Calculated properties

Li₂SrCaSb₂ [No. 164] was studied in HSE, where its a equals 4.755 Å, its unit-cell edge length c equals 8.034 Å, its D_calc equals 4.066 g/cm^3 and its average nearest-neighbor distance ⟨dNN⟩ equals 2.949 Å.
hexagonal diamond Si [P63/mmc] (+1.5% biaxial strain in the (0001) plane, other dimensions held) was studied in r²SCAN, where its energy difference ΔE with respect to the unstrained lattice equals 6.916 meV atom⁻¹ and its average in-plane stress (tensile positive) equals 3.561 GPa.
Within r²SCAN, VRu2Si [Fm-3m] (at 10 GPa) (remark: not the ground state) is found to have a DOS near EF (about ±0.2 eV) of 0.525 states/eV per atom, an average Fermi velocity of 2.247 10⁵ m/s, a spin polarization near the Fermi level of 98.28 % and a largest local magnetic moment (spin contribution) of 1.009 μ_B.
LaSb₂O₄I [No. 123] was studied in AM05, where its calculated min. direct gap equals 1.208 eV.
Within GGA-PBEsol, RhPt2 [Immm] is found to have a lowest optical-branch frequency at the BZ center (negative for an imaginary mode) of 112.2 cm-1.
Mg₃SSe₂ [No. 71] (pressurized to 2.5 GPa) was studied in HSE06+BSE, where its n(589 nm) with excitonic effects equals 2.657.
Within AK13, Zn5S2Se2Te [Imm2] (remark: doubtful) is found to have a directionally averaged hole effective mass (harmonic mean) of 0.509 m_e.
Mg₂Te₃O [No. 4] was studied in GGA-PBEsol (remark: without LO-TO splitting), where its highest phonon wavenumber at q = 0 (without LO–TO splitting) equals 632 cm-1.
Within r²SCAN, Co2RuSn [Fm-3m] is found to have a DOS near EF (about ±0.2 eV) of 0.576 states/eV per atom, an average Fermi velocity of 4.783 10⁵ m/s, a spin polarization near the Fermi level of -38.51 % and a largest local magnetic moment (spin contribution) of 1.755 μ_B.
Within HSE, In₂Al₃As₂Sb₃ [No. 44] is found to have an atomic volume of 29 Å3/atom.
Within GGA-PBEsol, PbSi₅ [No. 12] (+1.2% biaxial strain parallel to (001)) is found to have an atomic volume of 23 Å3/atom.
HfScCu [No. 107] (constrained to the HfTiCu lattice) was studied in r²SCAN, where its DOS near EF (about ±0.2 eV) equals 1.224 states/eV per atom, its average Fermi velocity equals 2.350 10⁵ m/s, its directionally averaged bare plasma frequency equals 3.664 eV, its bare in-plane plasma frequency ωp,ab equals 4.155 eV, its intraband plasma frequency ωp (E ∥ c) equals 2.399 eV and its ρ × λ (directional average) equals 10.16 10⁻¹⁶ Ω m².